First-principles data

We ran DFT-LDA on LaSbAs2O8 (space group I-4) and found that its harmonic mean of the directional hole effective masses is 0.954 m_0.

We ran HSE on ScGaF6 (space group Fm-3m) (remark: doubtful) and found that its harmonic mean of the directional hole effective masses is 2.968 m_0.

When AlVO4 (space group Cmcm) is calculated with PBEsol+U, the harmonic mean of the directional hole effective masses is 1.875 m_0.

We ran OFR2 on ScNbS4 (space group P2/c) and found that its harmonic mean of the directional hole effective masses is 0.323 m_0.

We ran DFT-LDA on Ga2Al2BN5 (space group R3m) and found that its harmonic mean of the directional hole effective masses is 0.652 m_0.

We ran OFR2 on In2MnHgF6 (space group Fm-3m) and found that its harmonic mean of the directional hole effective masses is 2.454 m_0 and its highest spin moment of any atom is 2.774 μB.

We ran HSE on SrGe5Te6 (space group C2/m) (remark: doubtful) and found that its harmonic mean of the directional hole effective masses is 0.152 m_0.

When YInS2 (space group R-3m) is calculated with GGA-PBEsol, the harmonic mean of the directional hole effective masses is 0.270 m_0, the G_VRH is 27.61 GPa, the E_VRH is 69.54 GPa, the c11 is 86.19 GPa and the c12 is 23.15 GPa.